First-principles data

Formula; Space group; System; Theory; Remark; Mean outward shift of the defect site's first shell of neighbours [Å]; Largest shift of a host atom [Å]
tantalum diarsenide; C2/m, no. 12; neutral As vacancy (VAs) (8-fold site), 36-atom cell; r2SCAN; -; 0.002; 0.154
ThCr2Si2-type Co2LaSi2; I4/mmm, no. 139; neutral Si vacancy (VSi), 25-atom cell; r2SCAN; -; 0.084; 0.128
trigonal potassium hexahydridosilicate; -; neutral H vacancy (VH), 54-atom cell; r2SCAN; -; -0.014; 0.076
La2RuZn3; R-3m; neutral Zn vacancy, 24-atom cell; r2SCAN; -; 0.109; 0.259
Hf2TiS2Se4; P-3m1; neutral S vacancy, 36-atom cell; r²SCAN+D3(BJ); -; 0.306; 0.320
Al6AuLa2Ge4; R-3m, no. 166; neutral Al antisite on the Ge site (AlGe) (site 1 of 2), 52-atom cell; r2SCAN; -; -0.020; 0.033
ZnBeSe2; Pmc21, no. 26; neutral Zn antisite on the Be site (ZnBe), 32-atom cell; HSE06; -; 0.177; 0.183
vanadium monoboride; Pnma, no. 62; neutral vanadium vacancy (Vac_V), 32-atom cell; r2SCAN; -; -0.020; 0.068
Sn3Pd12Sc; P4/mmm, no. 123; neutral Sc antisite on the Pd site (ScPd) (site 3 of 5), 32-atom cell; r2SCAN; -; -0.004; 0.041
TiIrGe; P-62c; neutral Ge-on-Ir antisite (10-fold site), 36-atom cell; r2SCAN; -; 0.071; 0.155
Zr2AlN; R-3m; neutral Al-on-Zr antisite, 52-atom cell; r2SCAN; -; -0.095; 0.128
caesium hexachloroosmate(IV); Fm-3m, no. 225; neutral Os vacancy (VOs), 36-atom cell; r2SCAN; -; 0.673; 0.673
SnTa4C2As; P-6m2, no. 187; neutral C vacancy (VC), 32-atom cell; r2SCAN; -; -0.058; 0.063
AlGa2Ni; P21/m, no. 11; neutral Al antisite on the Ni site (AlNi), 24-atom cell; PBEsol; -; 0.139; 0.237
Al8N7P; Cm, no. 8; neutral N vacancy (VN) (site 6 of 7), 32-atom cell; r2SCAN; -; 0.040; 0.237
Ca3Sr3As4P2; P-62m, no. 189; neutral Sr vacancy (VSr), 36-atom cell; r2SCAN; -; 0.030; 0.107
magnesium cobalt hydride; P4/nmm, no. 129; neutral H vacancy (VH) (site 2 of 2), 32-atom cell; r2SCAN; -; 0.045; 0.120
WMo4N5; P-6m2; neutral Mo vacancy (site 1 of 2), 40-atom cell; r2SCAN; -; 0.033; 0.168
Cl6LiNa2Sc; R3; neutral antisite Sc on the Na sublattice (site 2 of 2), 40-atom simulation cell; r2SCAN; -; -0.175; 0.316
Hf4S5Se2Te; Cm, no. 8; neutral Hf vacancy (VHf) (next to 3 S, 1 Se and 2 Te), 24-atom cell; r²SCAN+D3(BJ); doubtful: the cell, or its vacuum, may be too small for this result; 0.149; 0.980
Sn2SSeTe2; C2/m, no. 12; neutral S antisite on the Sn site (SSn) (next to 2 Se and 4 Te), 36-atom cell; r2SCAN; -; -0.121; 0.190
VW3S4Se4; P3m1, no. 156; neutral S vacancy (Vac_S) (site 1 of 4), 36-atom cell; r²SCAN+D3(BJ); -; -0.038; 0.038
TaCrCa2O6; C2/m, no. 12; neutral Cr antisite on the Ca site (CrCa), 40-atom cell; r2SCAN; not the ground state; -0.067; 0.132
Ti3Bi; Pm-3n; neutral Bi vacancy, 32-atom cell; r2SCAN; -; -0.082; 0.082
YRuZn4; F-43m; neutral Y-on-Zn antisite, 24-atom cell; r2SCAN; -; 0.139; 0.159
Ti4C2AsSe; P-6m2, no. 187; neutral Ti vacancy (VTi) (site 1 of 2), 32-atom cell; r2SCAN; -; 0.111; 0.112
In2PSb; P1, no. 1; neutral Sb antisite on the In site (SbIn) (site 2 of 4), 32-atom cell; r2SCAN; -; 0.116; 0.230
lead metasilicate; P2/c, no. 13; neutral Pb vacancy (VPb) (site 3 of 3), 60-atom cell; r2SCAN; -; 0.188; 0.606
Pt2MnZr; P4/mmm, no. 123; neutral Pt antisite on the Zr site (PtZr), 32-atom cell; r2SCAN; -; -0.027; 0.141
ZrMo2N3; P63/mcm; neutral Mo vacancy, 36-atom cell; r2SCAN; -; 0.084; 0.163
Cr2MnTeO8; Cmmm, no. 65; neutral Te antisite on the Cr site (TeCr), 24-atom cell; PBEsol; not the ground state; 0.109; 0.233
MoV2Si; Ama2, no. 40; neutral Si vacancy (Vac_Si), 32-atom cell; r2SCAN; -; 0.010; 0.096